Calculated properties

## 3C-SiC [F-43m], interstitial Cu, charge +1, no free-carrier scattering, 1e20 defects/cm³, 300 K, relaxation-time approximation
r²SCAN + T-matrix and Boltzmann transport results
remark: this method missed its lab check on dopants that give free carriers; the defect's scattering is probably a little low; may not be converged in the phonon mesh
upper cutoff frequency for 50% of the cumulative phonon thermal conductivity: 2.3 THz
phonon mean free path at 50% cumulative thermal conductivity: 1400 nm

## bixbyite In2O3 [Ia-3], interstitial Fe, charge +2, 4 unpaired electrons, no free-carrier scattering, 1e20 defects/cm³, 300 K, relaxation-time approximation
r²SCAN + T-matrix and Boltzmann transport results
remark: this method missed its lab check on dopants that give free carriers; the defect's scattering is probably a little low; leaves out scattering by the defect's spin or reorientation; may not be converged in the phonon mesh; rough, as an atom is too loosely held to be harmonic
upper cutoff frequency for 50% of the cumulative phonon thermal conductivity: 1.2 THz
phonon mean free path at 50% cumulative thermal conductivity: 96 nm

## cubic diamond (carbon), 300 K, relaxation-time approximation
r²SCAN + Boltzmann transport (3- and 4-phonon and isotope scattering) results
upper cutoff frequency for 10% of the cumulative phonon thermal conductivity: 3.0 THz
upper cutoff frequency for 50% of the cumulative phonon thermal conductivity: 14 THz
upper cutoff frequency for 90% of the cumulative phonon thermal conductivity: 23 THz

## zinc-blende GeSi [F-43m], Cu_i, ordered model, charge +1, no free-carrier scattering, 1e20 defects/cm³, 300 K, relaxation-time approximation
r²SCAN + T-matrix and Boltzmann transport results
remark: this method missed its lab check on dopants that give free carriers; the real, disordered material conducts heat much less well; rough, as an atom is too loosely held to be harmonic
upper cutoff frequency for 50% of the cumulative phonon thermal conductivity: 2.2 THz
phonon mean free path at 50% cumulative thermal conductivity: 180 nm